Calculated properties

| Formula | Symmetry | Case | Method | Remark | Result |
|---|---|---|---|---|---|
| orthorhombic GaZn<sub>3</sub>Cu(010) | Cmcm, #63 | 5.7 Å thick film | HSE06 | doubtful | electronic DOS in a window of about ±0.2 eV centered on the Fermi energy 0.214 states/eV per atom |
| orthorhombic SnSi<sub>4</sub>Ge<sub>5</sub> | Imm2, #44 | - | r²SCAN | - | cell parameter a 4.005 Å; unit-cell parameter b 4.005 Å; c-axis lattice parameter 28.32 Å |
| orthorhombic Ga<sub>2</sub>BN<sub>3</sub> | Amm2, #38 | - | r2SCAN+rVV10 | doubtful: the cell and its end members may not have kept one structure | energy of mixing ΔE<sub>mix</sub> (reference states: BN and GaN, both in space group P-6m2) 73.17 meV/atom |
| monoclinic Ga<sub>3</sub>Pd<sub>2</sub>Mg<sub>2</sub>(001) | C2/m, #12 | 6.2 Å thick film | r2SCAN+SOC | - | electronic DOS in a window of about ±0.2 eV centered on the Fermi energy 0.832 states/eV per atom |
| orthorhombic In<sub>3</sub>Pd<sub>13</sub> | Amm2, #38 | neutral palladium vacancy (site 4 of 7), 32-atom cell, Pd-rich growth conditions | r²SCAN | - | energy of formation 1.37 eV |
| monoclinic AgPdO<sub>2</sub>(001) | P2/m, #10 | 8.4 Å thick film | r²SCAN | - | work function 5.60 eV |
| tetragonal SnZn<sub>4</sub>GeO<sub>8</sub> | I-4m2, #119 | zinc-site antimony, 1-in-8 replacement | HSE06 | doubtful: it includes the strain energy of another functional's geometry | ΔE<sub>sub</sub> 3.28 eV |
| ScPd5In2 | I4/mmm | neutral N interstitial, 32-atom cell, from the pure elements | r²SCAN | - | energy of formation 0.92 eV |
| orthorhombic Sr<sub>3</sub>BaO<sub>8</sub> | Fmmm, #69 | - | r²SCAN | - | energy of mixing ΔE<sub>mix</sub> (reference states: SrO<sub>2</sub> and BaO<sub>2</sub>, both in space group Immm) 8.336 meV/atom |
| hexagonal CuYP | P6<sub>3</sub>/mmc, #194 | neutral phosphorus vacancy, supercell size: 24 atoms, reference: pure elements | mBEEF | doubtful: it includes the strain energy of another functional's geometry | energy of formation 4.00 eV |
| monoclinic HgPb<sub>2</sub>S<sub>3</sub>(001) | C2/m, #12 | 12.0 Å thick film | HSE06 | - | theoretical bandgap energy 1.58 eV |
| monoclinic Ag<sub>3</sub>CuBa<sub>2</sub>O<sub>4</sub> | C2/m, #12 | - | r²SCAN | - | average distance from Ag to its 2 nearest neighbors 2.081 Å; average distance from Cu to its 2 nearest neighbors 1.827 Å |
| rhombohedral CdSe | R3m, #160 | neutral cadmium vacancy (site 3 of 3), 24-site supercell | r²SCAN | - | average displacement of first-nearest-neighbor atoms away from the defect site -0.083 Å; maximum atomic displacement in the host lattice 0.146 Å |
| tetragonal BiPt<sub>9</sub>Sc<sub>2</sub> | P4/mmm, #123 | platinum-site cobalt (site 3 of 4), 1-in-18 replacement | r²SCAN | - | electronic DOS in a window of about ±0.4 eV centered on the Fermi energy 0.429 states/eV per atom; spin polarization near the Fermi level -11.07 %; total spin moment m<sub>s</sub> of the cell 2.618 μB; largest atomic spin magnetic moment 2.079 μB |
| orthorhombic HfSrO<sub>3</sub> | Cmcm, #63 | - | r²SCAN | - | cell parameter a 8.130 Å; unit-cell parameter b 8.225 Å; c-axis lattice parameter 8.184 Å |
| rhombohedral ZnMg<sub>3</sub>Ge<sub>2</sub>O<sub>8</sub> | R-3m, #166 | germanium-site indium, 1-in-4 replacement | r²SCAN | - | total spin moment m<sub>s</sub> of the cell 0.999 μB; largest atomic spin magnetic moment 0.191 μB |
| Nb4ZnSi | P4/mcc | neutral Zn-on-Si antisite, 24-atom cell | r²SCAN | - | electronic DOS in a window of about ±0.4 eV centered on the Fermi energy 0.658 states/eV per atom |
| GaAlSb2 | P-4m2 | neutral Sb vacancy (next to 2 Al and 2 Ga), 48-atom cell, from the pure elements | r²SCAN | - | energy of formation 3.64 eV |
| hexagonal HCoOCl(11-20) | P6<sub>3</sub>mc, #186 | 8.2 Å thick film | HISS | - | largest atomic spin magnetic moment 2.708 μB |
| ilmenite-type VCuO<sub>3</sub> | R-3, #148 | vanadium-site yttrium, 1-in-8 replacement | rMS-RPBEl | doubtful: it includes the strain energy of another functional's geometry | ΔE<sub>sub</sub> -1.35 eV |
| monoclinic NbTaO<sub>5</sub> | Cc, #9 | tantalum-site rhenium, 1-in-4 replacement | HSE06 | - | cell parameter a 8.260 Å; unit-cell parameter b 6.434 Å; c-axis lattice parameter 7.637 Å; mean dopant-site bond length (CN = 6) 1.944 Å; relative change in volume per atom -1.503 % |
| Cd2ZnS2Te | Imm2 | (100) surface, 6.2 Å film | vdW-DF-cx | doubtful: the cells may differ in a second way, such as a distortion that only some of them made, so their differences needn't come from the stated change | conduction band minimum below the vacuum level 3.76 eV |
| trigonal YSiTe<sub>3</sub> | P-31m, #162 | tellurium-site antimony, 1-in-18 replacement | optB88-vdW | - | total spin moment m<sub>s</sub> of the cell 0.999 μB; largest atomic spin magnetic moment 0.213 μB |
| trigonal NiHf<sub>6</sub>Se<sub>2</sub> | P31m, #157 | neutral hafnium vacancy (11-fold site), 27-site supercell | TM | - | electronic DOS in a window of about ±0.4 eV centered on the Fermi energy 0.670 states/eV per atom |